the strontium iridium palladium germanide SrIrPdGe$_{2}$ in I-4m2, tetragonal was studied in r2SCAN meta-GGA, where its plasma frequency equals 4.31 eV, its rms Fermi velocity equals 4.78 ×10⁵ m/s, its resistivity times mean free path equals 13.9 ×10⁻¹⁶ Ω m², its lowest plasma frequency equals 3.84 eV, its highest plasma frequency equals 4.53 eV and its resistivity times mean free path along best axis equals 11.9 ×10⁻¹⁶ Ω m².